With r2SCAN, we obtain for rhombohedral CaZrN₂ [#166] a volume per atom of 13.3 Å³/atom. Calculations on CS2 [Pnma] with rVV10 yield a calculated lowest direct bandgap of 2.790 eV.